Computed values

Compound & Symmetry & Method & Average of the 13 shortest interatomic distances from the Ni site [angstrom] \\
\hline
ordered NiCoSi0.75Ge0.25 & Pm, monoclinic & r²SCAN & 2.527 \\